Calculations on Ti3GeO8 (space group Amm2) with r2SCANh yield a theoretical band gap E_g of 3.0 eV. With r2SCAN+rVV10, we obtain for Ga3S4 (space group P-43m) a reflectance difference between polarizations at 633 nm of 0 points, an imaginary part of the interband dielectric function averaged over 800–2500 nm of 4.1, an average C_abs/V of a small sphere in water (λ = 700–1350 nm) of 30.6 μm² per μm³ and an average C_abs/V of a small sphere in water (λ = 400–700 nm) of 2.4 μm² per μm³. Calculations on CuAl3Sb2Se2 (space group P-4m2) with Boltzmann equation in the hybrid HSE06 yield an off-diagonal share of the lattice thermal conductivity at room temperature in an HSE06 BTE calculation of 1.24 %, a lattice thermal conductivity anisotropy ratio κ_max/κ_min at room temperature (BTE, HSE06) of 1.60, a min. principal κ_L (300 K, BTE, HSE06) of 5.39 W/m·K, a HSE06-BTE average phonon linewidth normalized by frequency at room temperature of 1.58 %, an average κ_L at room temperature (HSE06, BTE) of 7.56 W/m·K and an isotropically averaged κ_ph for 20 nm grains at room temperature at the HSE06 level of 1.93 W/m·K. Calculations on In4Sb2S9 (space group P-3c1) with DFT-HSE06 yield a theoretical E_g^dir of 1.53 eV, a density ρ of 4.71 g/cc and an E_compound − E_competing phases of 95 meV/atom.